Simulation summary

## tetragonal AuPd3 (I4/mmm, No. 139), (100) plane strained biaxially by -0.75%
PBEsol+DMFT results
maximum PM-phase persistent d-shell moment: 0.113 μB
largest equal-time local magnetic moment of any d shell: 0.694 μB
m*/m_band: 1.200

## tetragonal Co2CdP2 (I4/mmm, No. 139), (100) plane strained biaxially by +0.75%
PBEsol+DMFT results
maximum PM-phase persistent d-shell moment: 0.197 μB
largest equal-time local magnetic moment of any d shell: 1.362 μB
m*/m_band: 1.375

## tetragonal PbMn3 (P4mm, No. 99), lattice fixed to that of Mn3Sn
PBEsol+DMFT results
maximum PM-phase persistent d-shell moment: 2.602 μB
largest equal-time local magnetic moment of any d shell: 3.034 μB

## hexagonal Mo3AsP2 (P-62c, No. 190)
PBEsol+DMFT results
maximum PM-phase persistent d-shell moment: 0.081 μB
largest equal-time local magnetic moment of any d shell: 1.729 μB
m*/m_band: 1.098

## HfMoS3Te (P3m1), -0.8% biaxial strain in the (0001) plane
PBEsol+DMFT results
maximum PM-phase persistent d-shell moment: 0.054 μB
largest equal-time local magnetic moment of any d shell: 1.776 μB
m*/m_band: 1.021

## orthorhombic VInO4
PBEsol+DMFT results
maximum PM-phase persistent d-shell moment: 0.000 μB
largest equal-time local magnetic moment of any d shell: 1.478 μB

## monoclinic NbYSe4 (C2/c, No. 15)
PBEsol+DMFT results
maximum PM-phase persistent d-shell moment: 0.000 μB
largest equal-time local magnetic moment of any d shell: 1.663 μB

## orthorhombic Pt2PdSrO6 (Cmmm, No. 65), (100) plane strained biaxially by +4.5%
PBEsol+DMFT results
maximum PM-phase persistent d-shell moment: 0.019 μB
largest equal-time local magnetic moment of any d shell: 0.857 μB

## cubic InRhPtHf (F-43m, No. 216)
PBEsol+DMFT results
maximum PM-phase persistent d-shell moment: 0.099 μB
largest equal-time local magnetic moment of any d shell: 1.177 μB
m*/m_band: 1.074

## L21 AlFeCo2, uniaxial strain ∥ [001]: -3.6%
PBEsol+DMFT results
maximum PM-phase persistent d-shell moment: 2.507 μB
largest equal-time local magnetic moment of any d shell: 2.733 μB

## tetragonal RuIrGe4 (P4/mmm, No. 123)
PBEsol+DMFT results
maximum PM-phase persistent d-shell moment: 0.117 μB
largest equal-time local magnetic moment of any d shell: 1.417 μB
m*/m_band: 1.057

## tetragonal Ru3MnV2 (P4/mmm, No. 123)
PBEsol+DMFT results
remark: not the ground state
maximum PM-phase persistent d-shell moment: 3.593 μB
largest equal-time local magnetic moment of any d shell: 3.758 μB

## cubic SnRu2Mn (Fm-3m, No. 225)
PBEsol+DMFT results
remark: not the ground state
maximum PM-phase persistent d-shell moment: 3.452 μB
largest equal-time local magnetic moment of any d shell: 3.646 μB

## tetragonal Ru2Si3 (I4/mmm, No. 139)
PBEsol+DMFT results
maximum PM-phase persistent d-shell moment: 0.243 μB
largest equal-time local magnetic moment of any d shell: 1.438 μB
m*/m_band: 1.331

## monoclinic Al6Ti3ZrHf2 (C2/m, No. 12)
PBEsol+DMFT results
maximum PM-phase persistent d-shell moment: 0.315 μB
largest equal-time local magnetic moment of any d shell: 1.647 μB
m*/m_band: 1.197

## rhombohedral AlNi2Sr (R-3m, No. 166)
PBEsol+DMFT results
maximum PM-phase persistent d-shell moment: 0.059 μB
largest equal-time local magnetic moment of any d shell: 0.934 μB
m*/m_band: 1.240

## orthorhombic IrVHf2O8 (Cmm2, No. 35)
PBEsol+DMFT results
maximum PM-phase persistent d-shell moment: 0.133 μB
largest equal-time local magnetic moment of any d shell: 1.535 μB

## rhombohedral ZnNiPtLa (R3m, No. 160)
PBEsol+DMFT results
maximum PM-phase persistent d-shell moment: 0.062 μB
largest equal-time local magnetic moment of any d shell: 0.961 μB
m*/m_band: 1.171

## tetragonal CuPdAsO (P4/nmm, No. 129)
PBEsol+DMFT results
maximum PM-phase persistent d-shell moment: 0.397 μB
largest equal-time local magnetic moment of any d shell: 0.863 μB
m*/m_band: 1.762

## NbV3Pd8 (C2/m)
PBEsol+DMFT results
maximum PM-phase persistent d-shell moment: 0.614 μB
largest equal-time local magnetic moment of any d shell: 2.078 μB
m*/m_band: 1.398

## Co4Al4Si3Ge (I4mm)
PBEsol+DMFT results
maximum PM-phase persistent d-shell moment: 0.214 μB
largest equal-time local magnetic moment of any d shell: 1.332 μB
m*/m_band: 1.347

## tetragonal CoHf4 (I4/m, No. 87), under an applied pressure of 6 GPa
PBEsol+DMFT results
maximum PM-phase persistent d-shell moment: 0.320 μB
largest equal-time local magnetic moment of any d shell: 1.465 μB
m*/m_band: 1.125

## cubic MnSTe (F-43m, No. 216), lattice fixed to that of ReSTe
PBEsol+DMFT results
maximum PM-phase persistent d-shell moment: 0.469 μB
largest equal-time local magnetic moment of any d shell: 2.140 μB
m*/m_band: 1.419

## tetragonal Ga2Cr4VTa (I4/mmm, No. 139)
PBEsol+DMFT results
maximum PM-phase persistent d-shell moment: 1.341 μB
largest equal-time local magnetic moment of any d shell: 2.411 μB
m*/m_band: 2.571